Relaxed structures from a DFT study of Sb on Sn's site next to Zn on Sn's site in SnO2 (P42/mnm)

They can include metastable forms, forms that only their symmetry keeps from distorting, and reference structures, such as a clean host or a free molecule. Many lattices were held, and may come from another functional. Learned potentials proposed many of the starting structures, and made any amorphous part.

A supercell with the defect (80 O, 1 Sb, 38 Sn and 1 Zn atoms, charge +1, net moment 2 μB), relaxed in HSE06:
120
Lattice="9.5191 -4.7596 -6.4013 -4.7596 -9.5191 6.4013 -9.5191 4.7596 -6.4013" pbc="T T T"
O 0.954 -0.923 -11.328
Zn 0.001 -0.276 -9.659
O 1.457 -3.28 -9.615
O -1.526 -1.488 -9.588
O -3.275 1.443 -9.592
O -3.849 -5.696 -7.994
O -0.918 -3.847 -7.995
O 3.834 -3.83 -8.008
Sn -2.388 -2.403 -8.012
Sn 2.374 -2.357 -8.003
O -3.843 -0.938 -7.988
O 0.954 -0.914 -7.979
O -5.659 0.923 -8.01
Sb -4.755 -9.512 -6.361
O -3.32 -8.079 -6.405
O -1.454 -6.21 -6.427
O 3.298 -6.216 -6.402
Sn -4.769 -4.759 -6.404
Sn 4.752 -4.755 -6.406
Sn 0.023 -4.744 -6.404
O -3.296 -3.318 -6.394
O 1.476 -3.301 -6.386
O 6.201 -3.292 -6.407
O -6.222 -1.461 -6.402
O -1.457 -1.442 -6.415
Sn 0.089 -0.083 -6.377
Sn -4.761 -0.006 -6.401
O -8.024 1.439 -6.415
O -3.295 1.457 -6.416
O -5.655 -8.61 -4.892
O -0.965 -8.595 -4.782
O 3.823 -8.61 -4.81
Sn -7.11 -7.171 -4.805
Sn -2.341 -7.091 -4.843
Sn 2.382 -7.137 -4.8
Sn 7.138 -7.138 -4.779
O -3.849 -5.72 -4.786
O 0.911 -5.684 -4.796
O 5.678 -5.687 -4.816
O -5.678 -3.844 -4.8
O -0.923 -3.837 -4.802
O 3.851 -3.846 -4.785
Sn -7.141 -2.377 -4.801
Sn -2.376 -2.371 -4.807
Sn 2.414 -2.395 -4.788
O -8.588 -0.914 -4.795
O -3.83 -0.92 -4.8
O 0.957 -0.941 -4.751
O -5.668 0.925 -4.801
Sn -7.125 2.383 -4.812
O -1.456 -10.963 -3.214
Sn 0.014 -9.53 -3.204
Sn 4.745 -9.526 -3.202
O -3.355 -8.073 -3.189
O 1.448 -8.06 -3.204
O 6.192 -8.098 -3.203
O -6.191 -6.243 -3.189
O -1.468 -6.218 -3.203
O 3.3 -6.222 -3.199
Sn 4.78 -4.783 -3.197
Sn -9.534 -4.733 -3.214
Sn -4.763 -4.745 -3.199
Sn 0.01 -4.743 -3.198
O -8.062 -3.297 -3.201
O -3.292 -3.305 -3.203
O 1.461 -3.286 -3.182
O -6.205 -1.467 -3.201
O -1.446 -1.454 -3.193
O -10.981 -1.45 -3.21
Sn -9.514 0.016 -3.204
Sn -4.759 0 -3.199
Sn -0.002 0 -3.187
O -3.274 1.441 -3.198
Sn 2.37 -11.895 -1.591
O 0.922 -10.436 -1.603
O -5.702 -8.572 -1.569
O -0.945 -8.603 -1.613
O 3.823 -8.607 -1.6
Sn -7.219 -7.062 -1.606
Sn 2.375 -7.142 -1.601
O -3.834 -5.711 -1.615
O 0.903 -5.694 -1.603
O -8.621 -5.631 -1.605
O -10.459 -3.822 -1.599
O -5.68 -3.843 -1.595
O -0.922 -3.836 -1.595
Sn -11.903 -2.368 -1.621
Sn -7.142 -2.372 -1.601
Sn -2.376 -2.376 -1.601
Sn 2.407 -2.382 -1.592
O -8.592 -0.914 -1.606
O -3.829 -0.92 -1.597
Sn -2.312 -7.088 -1.548
O 0.911 -0.892 -1.529
O -1.438 -10.982 0.013
O 3.291 -10.965 -0.004
Sn 0.011 -9.533 0.008
O 1.447 -8.061 0.001
O -3.314 -8.04 -0.016
O -10.94 -6.224 -0.009
O -6.212 -6.225 -0.018
O -1.442 -6.194 0.036
Sn -4.754 -4.757 0
Sn -9.534 -4.735 0.008
Sn 0.025 -4.742 0.007
O -8.079 -3.288 0.002
O -3.282 -3.296 0.001
O -1.417 -1.426 -0.003
O 0.935 -10.448 1.617
O -5.652 -8.62 1.589
O -0.938 -8.593 1.588
Sn -7.122 -7.159 1.591
Sn -2.393 -7.136 1.609
O -8.586 -5.675 1.59
O -3.852 -5.693 1.593
O -0.909 -3.823 1.593
O -1.459 -10.961 3.217
O -3.313 -8.066 3.206
O -6.206 -6.248 3.204
O -5.655 -8.614 4.869
